4H-silicon carbide, nearest-neighbor H_{i}–Va_{Si} pair, 4H polytype, charge 0, spin 3/2, on the hexagonal site of Si, about C3v symmetry, nucleus: C with 4 Si at 1.88 to 1.89 Å, 2.91 Å from the atom with the most spin, mean of 3 alike / HSE06 hybrid DFT (remark: a state with opposed spins is lower; not HSE06's ground state) / ¹³C Fermi contact term a 5.67 MHz / anisotropic ¹³C HFC A_aniso (A∥ = A_iso + 2A_aniso) 1.59 MHz / net spin within the atom's Voronoi cell 0.042 electrons / net s-electron spin within the atom's projector augmented-wave sphere 0.003 electrons / p-projected spin magnetization within the atom's PAW sphere 0.024 electrons